{"compound": "bulk SiGe (F-43m) in which 3.12% of the silicon sites are occupied by antimony (impurity density 7.3×10²⁰ cm⁻³)", "system": "ordered alloy, periodic array of neutral dopants, at the undoped r2SCAN lattice, no spin-orbit coupling", "method": "r2SCAN", "remark": "not checked against measurements", "cell volume times rms matrix element of the dopant potential between conduction states separated by 0.57 Å⁻¹ and lying 0.04 eV from the band edge [eV Å³]": 5}
{"compound": "polar orthorhombic (Pca21) Hf0.5Zr0.5O2 with Dy on 6.25% of the cation sites and compensating vacancies on 1.56% of the O sites", "system": "stress-free, one quasi-random Hf15Zr15Dy2O63 cell, uniform polarization reversal with oxygen crossing the cation planes, through Pbcm", "method": "HSE06 on r2SCAN+rVV10 geometries", "remark": "4f levels left out", "theoretical band gap Eg (at the transition state) [eV]": 4.86}
{"compound": "a-SiC:H with 42 at.% H (modeled as Si40C44H60)", "system": "one CO molecule, at one cell's bottleneck, in a ring of 10 Si and 10 C atoms, centred 1.61 Å from the nearest atom of the undisturbed glass, closest contact C to H 1.85 Å", "method": "r2SCAN+rVV10", "remark": "the glass is a bond-switching model; for the intact gas, which may also react with the glass", "hopping distance for the barrier crossing [Å]": 5.6, "maximum net host-atom displacement Δr_max for the jump [Å]": 2.4, "migration energy Em for that individual jump from its shallower side, computed with coarser settings [eV]": 1.15, "ETS − E(deeper site) for that single hop at coarser settings [eV]": 2.09}
{"compound": "Ba-doped monoclinic HfO2 (P21/c) with Ba on 3.12% of cation sites and charge-compensating vacancies on 1.56% of O sites", "system": "clamped to the polar phase's (111) plane at -2% biaxial strain, in its own lowest orientation, one quasi-random Hf31BaO63 cell", "method": "r2SCAN+rVV10", "remark": "the monoclinic phase is strongly distorted", "Ba effective coordination number": 6.3, "d_mean(Ba), bond length [Å]": 2.560, "Hf effective coordination number": 6.3, "d_mean(Hf), bond length [Å]": 2.107, "O effective coordination number": 3.2, "d_mean(O), bond length [Å]": 2.111}
{"compound": "the aqueous cleavage of the Ge-Si bond of Ge(SiH3)(OH)2-SiH3 (a cluster model of SiGe) by NH3", "system": "3 further explicit waters, etchant at 1 mol/L, direct path with no adduct", "method": "ωB97M-V/SMD//B3LYP-D4", "remark": "this method missed its lab check; ωB97M-V's barriers for Ge and SiGe are far above those from measured etch rates", "ΔG‡(25 °C, largest rise from reactants or any earlier minimum) [kJ/mol]": 141.0, "log₁₀(k_TST/s⁻¹) per bond (25 °C, [etchant] = 1 M)": -11.9, "log10 of the bimolecular Eyring rate constant per bond (L mol⁻¹ s⁻¹, 25 °C, dilute limit)": -11.9}
{"compound": "free-standing Hf0.5Zr0.5O2 slab (parent phase: monoclinic P21/c, orientation: (010), cation layers: 6)", "system": "Hf and Zr in alternate planes, with 1 × (3 O replaced by 2 N) on each face per 27 Å² cell", "method": "HSE06 on r2SCAN+rVV10 geometries", "remark": "not checked against measurements", "γ_surf (mean of both faces, relative to the crystal and free NH3 and H2O at 0 K) [J/m^2]": 4.70, "formation energy relative to bulk monoclinic P21/c and gas-phase NH3 and H2O at 0 K [meV per cation]": 1298.2, "reaction energy ΔE of the bare slab with NH3, giving off H2O, per 3 O removed and 2 N incorporated (ΔE < 0 favourable) [eV]": 5.543, "absolute electrostatic potential energy difference between the vacuum regions on either side of the slab [eV]": 2.27, "Δ(E_vac − E_VBM) relative to the bare film (bulk VBM, mean of the two faces) [eV]": -1.09}
{"compound": "clean (111) surface of copper", "system": "reaction Ru(EtCp)(NC4H4) → Ru(NC4H4)* + EtCp* (Ru(EtCp)(NC4H4) = (ethylcyclopentadienyl)(pyrrolyl)ruthenium), 0.88 nm² cell, gas at 10 Pa", "method": "transition-state theory on rev-vdW-DF2//r2SCAN+rVV10", "remark": "this method missed its lab check on sticking probabilities; a lower, reacted state exists; crowded by its periodic images; the saddle may be that of another motion; with estimated vibrations", "lg(k/s⁻¹) for the reaction starting from the adsorbed state, 250 °C": -10.3}
{"compound": "an O vacancy holding one H in amorphous In-Ga-Zn oxide (In:Ga:Zn = 1:2:1)", "method": "r2SCAN", "remark": "a learned potential made the glass; not checked against measurements; the RPA puts such levels lower in energy; some of its traps are shallow in r2SCAN, and may ionise in a larger cell", "standard deviation of the (+1/-1) charge transition level over sites [eV]": 0.31, "SD of the (+1/-1) CTL over sites, with any downhill hop taken in both charge states [eV]": 0.28}
{"compound": "lithium- and silicon-codoped wurtzite AlN, with 8.33% and 16.7% of cation sites occupied, respectively", "system": "stress-free, one quasi-random Al36Si8Li4N48 cell, single domain", "method": "r2SCAN", "remark": "the same calculation in r2SCAN+rVV10 missed its lab check", "piezoelectric charge constant d33 [pm/V]": 4.6, "piezoelectric charge constant d31 [pm/V]": -1.8, "piezoelectric charge constant d15 [pm/V]": -2.3, "effective piezoelectric coefficient d33,f of a clamped film along c [pm/V]": 3.61}
{"compound": "Pt(111) surface reaction cyclo[CH2CH2CHCHCH]* → HCp* + H* (HCp = cyclopentadiene)", "method": "harmonic transition-state theory on r2SCAN+rVV10//rev-vdW-DF2", "remark": "the same calculation in rev-vdW-DF2 missed its lab check on barriers", "log10(kf/s⁻¹) at 200 °C": 7.3, "log10(kf/s⁻¹) at 300 °C": 8.3, "log10(kf/s⁻¹) at 400 °C": 9.0, "log10 of the backward rate constant in site⁻¹ s⁻¹ at 300 °C and unit coverages": 4.1}
{"compound": "low-density a-InGaZnO4 model with ρ = 5.53 g·cm⁻³", "system": "O atom (bonded to 2 In and 1 Ga at 1.84 to 2.12 Å), defect-free, quenched sample 5", "method": "LAK on r2SCAN geometries", "remark": "such values missed their lab check; a learned potential made the glass", "¹⁷O QCC (C_Q) [MHz]": 4.58}
{"compound": "the gas-phase ligand exchange SiHCl3 + AlI3 → SiHCl2I + AlClI2", "method": "transition-state theory with Eckart tunneling on r2SCAN-D4//ωB97X-D3(BJ)", "remark": "not checked against measurements", "log10 of the bimolecular rate constant in cm³/(molecule·s) at 100 °C (high-pressure limit)": -23.3, "log10 of the bimolecular rate constant in cm³/(molecule·s) at 200 °C (high-pressure limit)": -21.6, "log10 of the bimolecular rate constant in cm³/(molecule·s) at 300 °C (high-pressure limit)": -20.5, "log10 of the bimolecular rate constant in cm³/(molecule·s) at 400 °C (high-pressure limit)": -19.7}
{"compound": "elementary step Co(C2H4)Cl* + * → CoCl* + C2H4* on Co(0001)", "method": "harmonic transition-state theory on RPBE//rev-vdW-DF2", "log10(kf/s⁻¹) at 200 °C": 12.0, "log10(kf/s⁻¹) at 300 °C": 12.1, "log10(kf/s⁻¹) at 400 °C": 12.2, "log10 of the backward rate constant in site⁻¹ s⁻¹ at 300 °C and unit coverages": 10.9}
{"compound": "the gas-phase ion-pair formation e⁻ + GeHF → GeF⁺ + H⁻ + e⁻", "method": "r2SCAN-D4//ωB97X-D3(BJ)", "remark": "not checked against measurements", "thermochemical onset at 0 K [eV]": 9.71}
{"compound": "Zn2SnO4", "space_group": "P4122", "system": "interstitial Na, in the growth that favours it most, with chemical potentials relative to the elements of -1.57 eV for Na", "method": "r2SCAN with HSE06 band edges + a hydrogenic model with r2SCAN's band mass", "remark": "a lower state may be missing; not checked against measurements", "formation energy E_f of the defect with charge 0 for a Fermi level at the top of the valence band [eV]": 2.25}
{"compound": "clean (110) surface of molybdenum", "system": "reaction Si(nBu)(OH)3 → Si(nBu)(OH)2* + OH* (Si(nBu)(OH)3 = butyltrihydroxysilane), 1.12 nm² cell", "method": "rev-vdW-DF2//r2SCAN+rVV10", "remark": "r2SCAN+rVV10 missed its lab check on barriers", "activation energy from the adsorbed state [eV]": 0.16, "transition-state energy relative to the separated reactants [eV]": -1.58}